Compound  Space group  Case  Method  Remark  Result
Ca2Mg2OF6  Pmmn, orthorhombic  -  GGA-PBEsol  -  a-axis length 7.019 Å; cell parameter along the b axis 7.441 Å; unit-cell edge length c 5.197 Å; ρ_calc 3.166 g/cm^3; mean NN distance 2.079 Å; minimum first-shell distance around O 1.997 Å
VNbO4  Cmmm, orthorhombic  (100)-plane biaxial strain: +2%  GGA-PBE  -  longest V bond length in the first coordination shell 2.099 Å; strain along the (100) plane normal -0.732 %
Sn3Ge3N8  R3  -  GGA-PBEsol  doubtful  directional harmonic mean hole mass ⟨1/mh*⟩⁻¹ 1.644 mₑ
PtS2 (platinum disulphide)  -  ultrathin sheet  GFN1-xTB (tight binding)  -  in-plane ⟨Y2D⟩ 50.73 N/m
Hf3TiO8  P-4m2, tetragonal  -  GW (G0W0 from PBE)  -  calculated smallest direct gap 4.021 eV
WVC2  Pmm2, orthorhombic  under biaxial strain of -2.25% in the (100) plane, other dimensions fixed  GGA-PBE  -  calculated VBM–CBM gap 0.00 eV
Sr2ZnS3  Pnma  -2.4% biaxial strain in the (001) plane  GGA-PBE  -  electron effective mass 0.47 mₑ
NdNi2Si  P6_3/mmc, hexagonal  -  GGA-PBE  -  average volume per atom 15.6 Å³/atom